Calculated properties

* Cs2ReFBr5 (space group I4mm): DFT (PBEsol) (remark: not the ground state; doubtful) hole eff. mass (directional harmonic avg.) 2.600 mₑ
* YRhAu<sub>2</sub> (space group P4/mmm, tetragonal), Y-site Sr (SrY), 1 of 8 replaced: r2SCAN meta-GGA (remark: doubtful) density of states within about 0.4 eV of the Fermi energy 0.153 states/eV per atom
* (100)-oriented CuIn<sub>2</sub>AsTe<sub>2</sub> surface (space group I-4m2, tetragonal), slab thickness = 4.4 Å: r2SCAN meta-GGA EA 3.88 eV
* Pt<sub>2</sub>Pd (space group I4/mmm, tetragonal), Pt-site Ga (GaPt), 1 of 18 replaced: HSE06 hybrid DFT density of states within about 0.4 eV of the Fermi energy 0.998 states/eV per atom
* NbNiCuAl (space group F-43m, cubic), neutral Al antisite on the Nb site (AlNb), pure-element reservoirs, 32-atom supercell: DFT (PBEsol) formation enthalpy -0.79 eV
* Ti<sub>5</sub>Ge<sub>3</sub> (space group Fmmm, orthorhombic), neutral H in an interstitial position (H<sub>i</sub>), 32-atom simulation cell: DFT (PBEsol) density of states within about 0.4 eV of the Fermi energy 0.969 states/eV per atom
* Ti6BSb2 (space group P-62m), Mo substituting for Ti (14-fold site), 1 in 18: r2SCAN+D3(BJ)-ATM+SOC density of states within about 0.4 eV of the Fermi energy 0.731 states/eV per atom
* MnFe2CoNi2 (space group P4/mmm), (110) surface, 5.2 Å film: DFT-LDA vacuum work function 4.70 eV
* Ga<sub>7</sub>P<sub>5</sub>Sb<sub>2</sub> (space group Cm, monoclinic): r2SCAN meta-GGA unit-cell parameter a 6.911 angstrom, unit cell dimension b 11.97 angstrom, lattice parameter c 23.01 angstrom
* LaCu<sub>2</sub>GaGe (space group P4/nmm, tetragonal), Ga-site Al (AlGa), x_Al = 25%: DFT (PBEsol) density of states within about 0.4 eV of the Fermi energy 0.416 states/eV per atom
* Ag<sub>12</sub>Zn<sub>3</sub>Al (space group P4/mmm, tetragonal), neutral Zn vacancy (VZn) (site 2 of 2), 32-atom simulation cell: DFT (PBEsol) density of states within about 0.4 eV of the Fermi energy 0.291 states/eV per atom
* (110)-oriented Ti<sub>2</sub>ZnAl surface (space group P4/mmm, tetragonal), slab thickness = 5.9 Å: r2SCAN meta-GGA surface energy σ 1.85 J/m²
* HgGa<sub>2</sub>Se<sub>3</sub>Te (space group P1, triclinic), neutral Ga vacancy (VGa) (site 2 of 2), 35-atom simulation cell: DFT-LDA net spin magnetic moment per cell 1 μB, max. atomic spin moment m<sub>s</sub> 0.448 μB
* Ba<sub>2</sub>Y<sub>2</sub>Ge<sub>2</sub>O (space group I4/mmm, tetragonal), O-site S (SO), 1 of 5 replaced: r2SCAN meta-GGA unit-cell parameter a 4.780 angstrom, lattice parameter c 17.46 angstrom, avg. dopant–NN distance (4 neighbors) 2.576 angstrom, relative change in volume per atom 3.241 %
* FrAgS (space group Cmcm, orthorhombic): DFT (PBEsol) theoretical band-gap energy 1.64 eV
* (010)-oriented Rh<sub>5</sub>Sn surface (space group C2/m, monoclinic), slab thickness = 7.8 Å: DFT-LDA density of states within about 0.2 eV of the Fermi energy 1.677 states/eV per atom